Simulation summary

ScHfTe₄ (P2/m), Nb_{Hf} center, 1/4 substitution | GAM | electronic DOS in a window of about ±0.4 eV centered on the Fermi energy 0.379 states/eV per atom
CaMgAg₄ (F4̄3m) | LDA (VWN) | electronic DOS in a window of about ±0.4 eV centered on the Fermi energy 0.483 states/eV per atom
HfCu₂ (P6/mmm), Au_{Cu} center, 1/24 substitution | DFT-r2SCAN | electronic DOS in a window of about ±0.4 eV centered on the Fermi energy 0.513 states/eV per atom
Ta₄W₃Mo₄ (C2/m), V_{W}⁰ center (next to 3 Mo, 3 Ta and 2 W), calculated in a cell of 44 atoms | DFT-PBEsol | electronic DOS in a window of about ±0.4 eV centered on the Fermi energy 0.624 states/eV per atom